Q: What does r²SCAN give for the (001) surface plane of BePd2Li2 (Immm)?
A: The work function is 2.59 eV.

Task: estimate the r²SCAN result for the (100) surface of TaNiAs (Pnma) (no spin).
Answer: work function 4.11 eV

Q: What does RPBE give for the (100) surface plane of PdCo (Cmcm)?
A: The work function is 4.44 eV.

Task: estimate the r²SCAN result for the (105) surface plane of Ir2ScSi2 (I4/mmm).
Answer: work function 4.28 eV

Task: estimate the r²SCAN result for the (100) surface plane of Be6Ni5 (Immm) (no spin).
Answer: work function 5.01 eV

Task: estimate the r²SCAN result for the (0001) surface plane of TiMg2B4 (R-3m).
Answer: work function 4.31 eV

Q: What does r2SCAN+rVV10 give for the (011) surface plane of Ti2GeSe (Pmma)?
A: The work function is 4.51 eV.

Q: What does r²SCAN give for the (111) surface of ScNb2Os4Al (P4/mmm)?
A: The work function is 4.09 eV.

Task: estimate the r²SCAN result for the (10-10) surface of PdRhTe2 (P-3m1).
Answer: work function 4.87 eV

Q: What does r²SCAN give for the (001) surface of HfZr2Ni2 (C2/m) (no spin)?
A: The work function is 3.77 eV.

Q: What does PBEsol give for the (100) surface plane of In4Ni4LaNa (P2/m) (no spin)?
A: The work function is 3.05 eV.

Q: What does r²SCAN give for the (10-11) surface plane of OsReNb3 (R-3m)?
A: The work function is 3.63 eV.

Task: estimate the r²SCAN result for the (110) surface plane of VCo2Si (Fm-3m).
Answer: work function 4.65 eV

Q: What does r²SCAN give for the (121) surface of La2CuAlO6 (P21/c)?
A: The work function is 5.87 eV.

Task: estimate the r²SCAN result for the (111) surface of Cr3Se4 (Fd-3m).
Answer: work function 5.08 eV

Task: estimate the r²SCAN result for the (100) surface plane of Pd2MgAs (Pnma).
Answer: work function 4.02 eV